Computed values

We ran DFT (r2SCAN) on Nb₃Ba₂FrO₁₀ (space group #123) (remark: has imaginary modes) and found that its most imaginary phonon frequency is -48 cm-1 and its highest phonon frequency is 949 cm-1.
When Al₂₀Cr₂Ce (space group #227) is calculated with DFT (r2SCAN), the vibrational free energy (50 K) is 44 meV/atom, the vibrational free energy (100 K) is 42 meV/atom, the vibrational free energy (200 K) is 31 meV/atom, the vibrational free energy (298 K) is 9 meV/atom, the vibrational free energy (600 K) is -97 meV/atom and the vibrational free energy (1000 K) is -296 meV/atom.
We ran DFT (r2SCAN) on AlMgY₃S₇ (space group #173) and found that its strongest infrared line is 257 cm-1, its strongest infrared line's intensity is 1044 km/mol, its total infrared intensity is 6496 km/mol and its highest polar longitudinal frequency is 499 cm-1.
When Cu₄SiP₈ (space group #88) is calculated with DFT (r2SCAN), the mean linear thermal expansion at 300 K is 12.0 ppm/K, the mean linear thermal expansion from 300 to 1000 K is 13.0 ppm/K, the fully quasi harmonic thermal expansion at 300 K is 13.4 ppm/K, the mean Gruneisen parameter at 300 K is 1.54, the thermal pressure at 300 K is 3.3 MPa/K and the zero point swelling is 0.61 % of volume.
We ran DFT (r2SCAN) on SnPtZr (space group #216) and found that its rms displacement along one axis at 0 K (Zr) is 0.033 Å, its rms displacement along one axis at 0 K (Pt) is 0.029 Å and its rms displacement along one axis at 0 K (Sn) is 0.033 Å.
We ran HSE06 + spin-orbit coupling on holes in ilmenite-type ZnTiO3 (space group R-3) and found that its Seebeck coefficient at 900 K (doping 1e+18 per cm³) is 865 μV/K, its Seebeck coefficient at 900 K (doping 1e+19 per cm³) is 667 μV/K, its Seebeck coefficient at 900 K (doping 1e+20 per cm³) is 469 μV/K and its Seebeck coefficient at 900 K (doping 1e+21 per cm³) is 272 μV/K.
We ran r2SCAN+rVV10 and r2SCAN on Ba₃SeS₂ (space group #71) and found that its strongest infrared line is 157 cm-1, its strongest infrared line's intensity is 489 km/mol, its total infrared intensity is 1870 km/mol and its highest polar longitudinal frequency is 242 cm-1.
When electrons as charge carriers in Ta₂Li₁₆ON₈ (space group #148) is calculated with r2SCAN + spin-orbit coupling, the Seebeck coefficient at 900 K (doping 1e+18 per cm³) is -700 μV/K, the Seebeck coefficient at 900 K (doping 1e+19 per cm³) is -502 μV/K, the Seebeck coefficient at 900 K (doping 1e+20 per cm³) is -305 μV/K and the Seebeck coefficient at 900 K (doping 1e+21 per cm³) is -119 μV/K.
We ran DFT (r2SCAN) on La 3d core-level photoemission in L12 Pd₃La (reference: fcc lanthanum, in space group 225) and found that its binding energy shift is 0.39 eV, its initial state part of the shift is -1.43 eV and its screening part of the shift is 1.81 eV.
We ran r2SCAN and r2SCAN+rVV10 on In₂Mg₃Se₆ (space group #146) and found that its static dielectric constant is 8.5.
When SrLaGaO₄ (strontium lanthanum gallate) (space group #107) is calculated with DFT (r2SCAN), the elastic constant (C11) is 251 GPa, the elastic constant (C12) is 84.9 GPa, the elastic constant (C13) is 121 GPa, the elastic constant (C33) is 249 GPa, the elastic constant (C44) is 85.9 GPa and the elastic constant (C66) is 87.8 GPa.
We ran HSE06 + spin-orbit coupling on valence-band holes in MgCu₂SiTeSe₃ (space group #8) and found that its highest power factor over relaxation time (with a coefficient of at least 100 microvolt per K, 300 K) is 11 ×10¹⁰ W/(m K² s).
We ran r2SCAN + spin-orbit coupling on electrons as charge carriers in Sr₆Se₅ (space group #12) (remark: The undoped crystal's own electrons and holes change the coefficient by 10 μV/K or more up to 10¹⁹ per cm³ at 600 K and up to 10²⁰ at 900 K, and the second set's often at heavier doping and lower temperature too. Those values hang on the gap, and on giving electrons and holes the same relaxation time. r2SCAN usually makes a gap too narrow. HSE06 gives these bands a gap of 0.71 eV) and found that its Seebeck coefficient at 600 K (doping 1e+18 per cm³) is -347 μV/K, its Seebeck coefficient at 600 K (doping 1e+19 per cm³) is -365 μV/K, its Seebeck coefficient at 600 K (doping 1e+20 per cm³) is -221 μV/K and its Seebeck coefficient at 600 K (doping 1e+21 per cm³) is -62 μV/K.
When MoMnSr₂O₆ (space group #87) is calculated with hybrid DFT (HSE06), the electronic permittivity is 5.54, the refractive index is 2.35, the birefringence is 0.288, the reflectance below the gap is 0.163 and the electronic polarisability is 17.8 Å³ per formula unit.
When Mg14ZnCoO16 (space group P4/mmm) is calculated with r2SCAN+U, the vibrational free energy (50 K) is 72 meV/atom, the vibrational free energy (100 K) is 71 meV/atom, the vibrational free energy (200 K) is 67 meV/atom, the vibrational free energy (298 K) is 55 meV/atom, the vibrational free energy (600 K) is -15 meV/atom and the vibrational free energy (1000 K) is -164 meV/atom.
We ran DFT (r2SCAN) on SrMg₃C₄O₁₂ (space group #155) and found that its static dielectric constant is 9.6.
When NiZnP₄O₁₂ (space group #15) is calculated with r2SCAN+U and HSE06, the highest polar longitudinal frequency is 1372 cm-1.
When Bi₂Ni (space group #12) is calculated with PBEsol + spin-orbit coupling, the root mean square Fermi speed is 0.48 ×10⁶ m/s, the coupling weighted logarithmic mean phonon energy is 8.5 meV, the coupling weighted root mean square phonon energy is 11 meV, the lambda times mean square phonon energy is 56 meV², the phonon energy below which half of lambda lies is 8.3 meV and the highest phonon energy is 26 meV.
When InScCu₂O₄ (space group #164) (calculated at 300 K) is calculated with DFT (r2SCAN), the frequency below which heat is carried in 100 nm grains (50%) is 93 cm-1 and the frequency below which heat is carried in 100 nm grains (90%) is 249 cm-1.
We ran DFT (r2SCAN) on BeAl₂O₄ (beryllium aluminate) (space group #62) (calculated at 600 K) and found that its lattice thermal conductivity is 12 W/(m K), its isotopically pure lattice thermal conductivity is 13 W/(m K), its lattice thermal conductivity in 100 nm grains is 10 W/(m K), its lattice thermal diffusivity is 2.8 mm²/s, its isochoric heat capacity is 4.39 MJ/(m³ K) and its heat capacity weighted anharmonic linewidth percent of frequency is 1.6.
We ran DFT (r2SCAN) on ordered Sr₀.₅Ca₀.₅O₂ (space group #12) and found that its volume is 13.7 Å³ per atom.
When electrons as charge carriers in Cs₂Mg(H₂P₂O₇)₂·2H₂O (space group #2) is calculated with HSE06 + spin-orbit coupling, the Seebeck coefficient at 900 K (doping 1e+18 per cm³) is -546 μV/K, the Seebeck coefficient at 900 K (doping 1e+19 per cm³) is -350 μV/K and the Seebeck coefficient at 900 K (doping 1e+20 per cm³) is -166 μV/K.
We ran DFT (r2SCAN) on HfGeTe (space group P4/nmm) and found that its resistivity at 300 K is 16.0 μΩ cm.
When electrons as charge carriers in CdSO₄ (cadmium sulfate) (space group #63) is calculated with HSE06 + spin-orbit coupling, the Seebeck coefficient at 900 K (doping 1e+18 per cm³) is -532 μV/K, the Seebeck coefficient at 900 K (doping 1e+19 per cm³) is -336 μV/K and the Seebeck coefficient at 900 K (doping 1e+20 per cm³) is -154 μV/K.